DFT results

short-circuited Pt(111)/wurtzite Al0.67Sc0.33N(0001)/Pt(111) capacitor, 8 cation planes thick, ordered alloy with zigzag chains of the rarer cation, fcc Pt strained to fit the film, abrupt single-domain model, polarized from bottom to top, with one added H atom in the layer of cation plane 4 from the bottom, one per 55 Å², neutral cell by spin-polarized r²SCAN+rVV10 on geometries relaxed without spin (remark: not checked against measurements) -> formation energy of the added H, relative to H2 at 0 K, uncorrected 0.55 eV